Calculated properties

1. ErSCl in Pmmn: r2SCAN+rVV10 lattice thermal conductivity along the most conductive direction at 300 K (dispersion-corrected r2SCAN) 8.6 W/m-K
2. TaOBr2 in Pmmn, temperature: 300: r2SCAN+rVV10 lattice thermal conductivity along the most conductive direction at 300 K (dispersion-corrected r2SCAN) 12.8 W/m-K, direction-averaged phonon thermal conductivity of the isotopically pure crystal at 300 K from the Boltzmann transport equation with r2SCAN 8.24 W/m-K, Γ_4ph/Γ_total of heat-carrying phonons at 300 K (r2SCAN, BTE) 12.0 %, cutoff MFP giving half of the total lattice thermal conductivity at 300 K by the BTE with the r2SCAN meta-GGA 23.6 nm, aa component of the lattice thermal conductivity tensor at 300 K (BTE with r2SCAN force constants) 0.63 W/m-K, lattice thermal cond. κ_latt ∥ b (T = 300 K, r2SCAN, Boltzmann eq.) 12.83 W/m-K
3. InGaSiSe2 in P3m1, temperature: 300: r2SCAN+rVV10 lattice thermal conductivity along the most conductive direction at 300 K (dispersion-corrected r2SCAN) 16.2 W/m-K, direction-averaged phonon thermal conductivity of the isotopically pure crystal at 300 K from the Boltzmann transport equation with r2SCAN 11.58 W/m-K, Γ_4ph/Γ_total of heat-carrying phonons at 300 K (r2SCAN, BTE) 11.5 %, cutoff MFP giving half of the total lattice thermal conductivity at 300 K by the BTE with the r2SCAN meta-GGA 71.3 nm, aa component of the lattice thermal conductivity tensor at 300 K (BTE with r2SCAN force constants) 16.17 W/m-K, lattice thermal cond. κ_latt ∥ b (T = 300 K, r2SCAN, Boltzmann eq.) 16.17 W/m-K
4. AlSiSe in R-3m, temperature: 300: r2SCAN+rVV10 lattice thermal conductivity along the most conductive direction at 300 K (dispersion-corrected r2SCAN) 37.4 W/m-K, direction-averaged phonon thermal conductivity of the isotopically pure crystal at 300 K from the Boltzmann transport equation with r2SCAN 28.44 W/m-K, Γ_4ph/Γ_total of heat-carrying phonons at 300 K (r2SCAN, BTE) 7.4 %, cutoff MFP giving half of the total lattice thermal conductivity at 300 K by the BTE with the r2SCAN meta-GGA 92.5 nm, aa component of the lattice thermal conductivity tensor at 300 K (BTE with r2SCAN force constants) 37.43 W/m-K, lattice thermal cond. κ_latt ∥ b (T = 300 K, r2SCAN, Boltzmann eq.) 37.43 W/m-K
5. Mo2SiSe4S2 in P-3m1, temperature: 300: r2SCAN+rVV10 lattice thermal conductivity along the most conductive direction at 300 K (dispersion-corrected r2SCAN) 44.6 W/m-K, direction-averaged phonon thermal conductivity of the isotopically pure crystal at 300 K from the Boltzmann transport equation with r2SCAN 32.54 W/m-K, Γ_4ph/Γ_total of heat-carrying phonons at 300 K (r2SCAN, BTE) 1.8 %, cutoff MFP giving half of the total lattice thermal conductivity at 300 K by the BTE with the r2SCAN meta-GGA 121.7 nm, aa component of the lattice thermal conductivity tensor at 300 K (BTE with r2SCAN force constants) 44.63 W/m-K, lattice thermal cond. κ_latt ∥ b (T = 300 K, r2SCAN, Boltzmann eq.) 44.63 W/m-K
6. AlSiHSe in P-3m1, temperature: 300: r2SCAN+rVV10 lattice thermal conductivity along the most conductive direction at 300 K (dispersion-corrected r2SCAN) 9.6 W/m-K, direction-averaged phonon thermal conductivity of the isotopically pure crystal at 300 K from the Boltzmann transport equation with r2SCAN 6.88 W/m-K, Γ_4ph/Γ_total of heat-carrying phonons at 300 K (r2SCAN, BTE) 16.4 %, cutoff MFP giving half of the total lattice thermal conductivity at 300 K by the BTE with the r2SCAN meta-GGA 26.8 nm
7. Mg3H4O in Cmcm: r2SCAN+rVV10 lattice thermal conductivity along the most conductive direction at 300 K (dispersion-corrected r2SCAN) 21.4 W/m-K
8. Al2WSiON4 in P3m1: r2SCAN+rVV10 lattice thermal conductivity along the most conductive direction at 300 K (dispersion-corrected r2SCAN) 178.8 W/m-K
9. NiW2Se4Cl2 in P-3m1, temperature: 300: r2SCAN+rVV10 (remark: without scattering by spins) lattice thermal conductivity along the most conductive direction at 300 K (dispersion-corrected r2SCAN) 41.6 W/m-K, direction-averaged phonon thermal conductivity of the isotopically pure crystal at 300 K from the Boltzmann transport equation with r2SCAN 29.81 W/m-K, aa component of the lattice thermal conductivity tensor at 300 K (BTE with r2SCAN force constants) 41.57 W/m-K, lattice thermal cond. κ_latt ∥ b (T = 300 K, r2SCAN, Boltzmann eq.) 41.57 W/m-K, lattice thermal conductivity along the c axis at 300 K (BTE, r2SCAN) 0.70 W/m-K
10. CaMgP2Se6 in R3: r2SCAN+rVV10 lattice thermal conductivity along the most conductive direction at 300 K (dispersion-corrected r2SCAN) 4.3 W/m-K
11. MgSn3Se4S2Cl2 in P-3m1, temperature: 300: r2SCAN+rVV10 lattice thermal conductivity along the most conductive direction at 300 K (dispersion-corrected r2SCAN) 9.7 W/m-K, direction-averaged phonon thermal conductivity of the isotopically pure crystal at 300 K from the Boltzmann transport equation with r2SCAN 6.80 W/m-K, Γ_4ph/Γ_total of heat-carrying phonons at 300 K (r2SCAN, BTE) 5.0 %, cutoff MFP giving half of the total lattice thermal conductivity at 300 K by the BTE with the r2SCAN meta-GGA 32.5 nm, aa component of the lattice thermal conductivity tensor at 300 K (BTE with r2SCAN force constants) 9.66 W/m-K, lattice thermal cond. κ_latt ∥ b (T = 300 K, r2SCAN, Boltzmann eq.) 9.66 W/m-K
12. Ga2HfS4 in P3m1, temperature: 300: r2SCAN+rVV10 lattice thermal conductivity along the most conductive direction at 300 K (dispersion-corrected r2SCAN) 26.5 W/m-K, direction-averaged phonon thermal conductivity of the isotopically pure crystal at 300 K from the Boltzmann transport equation with r2SCAN 18.91 W/m-K, Γ_4ph/Γ_total of heat-carrying phonons at 300 K (r2SCAN, BTE) 11.0 %, cutoff MFP giving half of the total lattice thermal conductivity at 300 K by the BTE with the r2SCAN meta-GGA 93.0 nm, aa component of the lattice thermal conductivity tensor at 300 K (BTE with r2SCAN force constants) 26.50 W/m-K, lattice thermal cond. κ_latt ∥ b (T = 300 K, r2SCAN, Boltzmann eq.) 26.50 W/m-K
13. SiS in Cmc21: r2SCAN+D4 lattice thermal conductivity along the most conductive direction at 300 K (dispersion-corrected r2SCAN) 16.3 W/m-K
14. Sb3Se2 in C2/m, temperature: 300: r2SCAN+rVV10 lattice thermal conductivity along the most conductive direction at 300 K (dispersion-corrected r2SCAN) 2.3 W/m-K, direction-averaged phonon thermal conductivity of the isotopically pure crystal at 300 K from the Boltzmann transport equation with r2SCAN 1.13 W/m-K, Γ_4ph/Γ_total of heat-carrying phonons at 300 K (r2SCAN, BTE) 16.4 %, cutoff MFP giving half of the total lattice thermal conductivity at 300 K by the BTE with the r2SCAN meta-GGA 12.3 nm, aa component of the lattice thermal conductivity tensor at 300 K (BTE with r2SCAN force constants) 0.50 W/m-K, lattice thermal cond. κ_latt ∥ b (T = 300 K, r2SCAN, Boltzmann eq.) 2.25 W/m-K
15. alpha-MgCl2 in R-3m, temperature: 300: r2SCAN+rVV10 lattice thermal conductivity along the most conductive direction at 300 K (dispersion-corrected r2SCAN) 10.6 W/m-K, direction-averaged phonon thermal conductivity of the isotopically pure crystal at 300 K from the Boltzmann transport equation with r2SCAN 7.69 W/m-K, Γ_4ph/Γ_total of heat-carrying phonons at 300 K (r2SCAN, BTE) 8.0 %, cutoff MFP giving half of the total lattice thermal conductivity at 300 K by the BTE with the r2SCAN meta-GGA 16.0 nm, aa component of the lattice thermal conductivity tensor at 300 K (BTE with r2SCAN force constants) 10.58 W/m-K, lattice thermal cond. κ_latt ∥ b (T = 300 K, r2SCAN, Boltzmann eq.) 10.58 W/m-K
16. P2S3 in Pnn2, temperature: 300: r2SCAN+rVV10 lattice thermal conductivity along the most conductive direction at 300 K (dispersion-corrected r2SCAN) 7.4 W/m-K, direction-averaged phonon thermal conductivity of the isotopically pure crystal at 300 K from the Boltzmann transport equation with r2SCAN 3.84 W/m-K, Γ_4ph/Γ_total of heat-carrying phonons at 300 K (r2SCAN, BTE) 9.0 %, cutoff MFP giving half of the total lattice thermal conductivity at 300 K by the BTE with the r2SCAN meta-GGA 12.3 nm, lattice thermal cond. κ_latt ∥ b (T = 300 K, r2SCAN, Boltzmann eq.) 0.59 W/m-K, lattice thermal conductivity along the c axis at 300 K (BTE, r2SCAN) 3.48 W/m-K